Simulation summary

| Formula | Case | Method | Remark | Log10 of the equilibrium fractional coverage by the intact molecule, ignoring reactions (250 °C) |
|---|---|---|---|---|
| chlorine-functionalized SiO$_2$(101) in the α-cristobalite phase with 4.9 Cl per nm² | aniline adsorbed, 1.63 nm² supercell, gas pressure 10 Pa | transition-state theory on HSE06-D3(BJ)//r²SCAN+rVV10 | not checked against measurements | -8.4 |